Compound; Space group; System; Functional; Result
MoGe; Pnma; -; AM05; density of states within about 0.2 eV of the Fermi level 0.319 states/eV per atom
U₂Zr; P6/mmm; -; DFT-HSE06; "density of states within about 0.2 eV of the Fermi level 1.072 states/eV per atom; mean Fermi velocity 3.185 10⁵ m/s"
Ti3NbCo2; P4/mmm; -; DFT-PBEsol; "density of states within about 0.2 eV of the Fermi level 0.970 states/eV per atom; shear modulus (Hill average) 51.51 GPa; Young's modulus (Hill average) 140.8 GPa; elastic constant C11 250.8 GPa; elastic constant C12 154.4 GPa; elastic constant C13 143.5 GPa"
YLuAu₆; Pmm2; -0.75% uniaxial strain parallel to [001]; r²SCAN+SOC; "density of states within about 0.2 eV of the Fermi level 0.331 states/eV per atom; energy relative to the unstrained cell 0.346 meV/atom; uniaxial stress, positive in tension -0.826 GPa"
TaNb₄N₅; R3̄m; under an applied pressure of 4.5 GPa; DFT-r2SCAN; density of states within about 0.2 eV of the Fermi level 0.448 states/eV per atom
MoNb₆Au; Amm2; -; DFT-PBEsol; density of states within about 0.2 eV of the Fermi level 0.829 states/eV per atom
PtCuSn₆; R3̄; constrained to the PtAgSn₆ lattice; DFT-HSE06; density of states within about 0.2 eV of the Fermi level 0.327 states/eV per atom
TaNbC₂; P6̄m2; under an applied pressure of 10 GPa; MS0; "density of states within about 0.2 eV of the Fermi level 0.367 states/eV per atom; mean Fermi velocity 4.731 10⁵ m/s"
Mn3AlB4; Pmmm; +2% biaxial strain in the (001) plane; DFT-PBEsol; "density of states within about 0.2 eV of the Fermi level 0.513 states/eV per atom; spin polarisation near the Fermi level 30.47 %; largest spin moment on one atom 1.655 μB; magnetocrystalline anisotropy (positive for an easy axis) 0.015 meV/atom; magnetocrystalline anisotropy per volume (positive for an easy axis) 0.289 MJ/m³; orbital moment of the most magnetic element -0.006 μB"
anti-CdI2-type dititanium monoxide; P3̄m1; -; DFT (LDA); "density of states within about 0.2 eV of the Fermi level 0.358 states/eV per atom; mean Fermi velocity 3.839 10⁵ m/s"
Sc4LiAg3; P4/mmm; -; MS-B86bl; density of states within about 0.2 eV of the Fermi level 0.805 states/eV per atom
SnGe₃S₄; Pmmm; -; r²SCAN+rVV10; density of states within about 0.2 eV of the Fermi level 0.025 states/eV per atom